Computed values

Crystal & System & Functional & Remark & Result \\
\hline
bare Si(100), with buckled dimers (p(2×2)) & one impact of a neutral 50 eV Ne atom, incident along the normal, aimed at a point 0.1 Å from the highest Si atom, on a line that passes 0.10 Å from Si at the top and 1.82 Å from Si 1.4 Å below the top, slab at 0 K & r²SCAN molecular dynamics & the pseudopotentials make the closest collision's repulsion too low; the slab is thin for this impact; one trajectory, not a mean & kinetic energy of the remaining atoms at the end of the simulation (525 fs) 4.23 eV; rise in the system's potential energy when the run ends at 525 fs 13.11 eV; energy transferred to the surrounding solid, modelled by damping, over the full 525 fs trajectory 30.51 eV \\
gas-phase oxygen transfer Rh(hfac)(CO)2 + N2O → RhO(hfac)(CO)2 + N2 & hfac: hexafluoroacetylacetonate & transition-state theory with Eckart tunneling on PBE0-D3(BJ)//ωB97X-D3(BJ) & the same calculation in ωB97M-V missed its lab check on rates; needs a change of spin, so may be far slower; a path in another spin may be far faster; a far lower saddle may exist & log10 of the high-pressure-limit rate constant (cm³ molecule⁻¹ s⁻¹) for the triplet pathway at 100 °C -45.7; log10 of the high-pressure-limit rate constant (cm³ molecule⁻¹ s⁻¹) for the triplet pathway at 200 °C -38.7; log10 of the high-pressure-limit rate constant (cm³ molecule⁻¹ s⁻¹) for the triplet pathway at 300 °C -34.2; log10 of the high-pressure-limit rate constant (cm³ molecule⁻¹ s⁻¹) for the triplet pathway at 400 °C -30.9 \\
encounter complex of PtCl2(CO)2 and CH3C(O)OH in the gas-phase protolysis yielding Pt(CH3C(O)O)Cl(CO)2 and HCl & singlet & PBE0-D3(BJ)//ωB97X-D3(BJ) & not checked against measurements & enthalpy relative to the separated reactants at 298 K -36.9 kJ/mol \\
low-cristobalite SiO$_{2}$(101) (single-silanol coverage: 4.9 nm⁻²) & band of the O-H stretch of OH bonded to Si (one mode per cell) at the reacting site before the step Hf-O-H* + HfCl4 → Hf-O-HfCl3* + HCl (earlier: HfCl4 binds at O-H and loses Cl as HCl, then H2O replaces the grafted group's Cl with OH, releasing HCl (three times)), 1.6 nm² cell & r²SCAN+rVV10 & such values missed their lab check in r2SCAN+rVV10 & band position (harmonic approximation) 3795 1/cm; anharmonic wavenumber estimated from a Morse potential 3608 1/cm; harmonic band position after H → D exchange 2763 1/cm \\
amorphous Ga-Zn-O with Ga:Zn = 1:1 & Zn atom (bonded to 4 O at 1.95 to 2.01 Å), defect-free, quenched sample 5 & r²SCAN with semicore states & such values missed their lab check; a learned potential made the glass & ⁶⁷Zn quadrupole coupling constant (C_Q) 33.8 MHz \\
gaseous SiFCl2 & name: dichlorofluorosilyl radical & binary-encounter-Bethe (BEB) theory on G0W0 levels//ωB97X-D3(BJ) & not checked against measurements & electron energy at the ionization cross section maximum 76 eV \\
bare Co(0001) surface & surface Co atom (bonded to 9 Co, and to C and Co of the adsorbate; level with the adsorbate-free surface's top heavy atom; one of 3 alike) beside the adsorbed product of the step CCTBA → CO* + C11H10Co2O5* (CCTBA dissociates at its Co-C bond), coverage 1.19 per nm² & PBEsol ΔSCF on r²SCAN+rVV10 geometries & its lab check passed, but had no case like this; its calibration, in a metal, may not carry over; the product may have lower forms; about the mean of a spin-split line & BE(Co 2p3/2) relative to the Fermi edge with single-line experimental calibration 778.32 eV \\
fluorinated (111) surface of cubic bixbyite Y$_{2}$O$_{3}$, 3.1 F atoms/nm² & reaction Y* + 3 F* + CO(g) → Y vacancy + YF3(CO)(g) at a top Y atom (originally bonded to 3 O and 3 F), 1.94 nm² cell & RPBE//r²SCAN+rVV10 & not checked against measurements & overall reaction energy per atom removed 5.70 eV \\